Calculated properties

GaCd3In2Zn2Sr2 (C2)
functional: PET-OMat-S (machine-learned potential)
remark: doubtful: it relaxed to a cell whose proportions differ from the given one's by over 8%
shear modulus (VRH average): 16.85 GPa
VRH Young's modulus: 44.31 GPa
highest Γ-point phonon frequency of the simulation cell: 172.7 1/cm
formation energy referenced to the Imm2 phases of SrZnInGa2 and SrZnInCd2: 14.49 meV/atom
Voigt-Reuss-Hill Poisson ratio ν_VRH: 0.315
polycrystalline longitudinal elastic wave velocity v_l: 3.179 km s⁻¹

Al6N2P3As (P3m1)
functional: DFT (PBEsol)
shear modulus (VRH average): 42.47 GPa
VRH Young's modulus: 111.4 GPa
second-order elastic constant C11: 149.0 GPa
second-order elastic constant C12: 71.66 GPa
second-order elastic constant C13: 61.23 GPa
second-order elastic constant C33: 207.0 GPa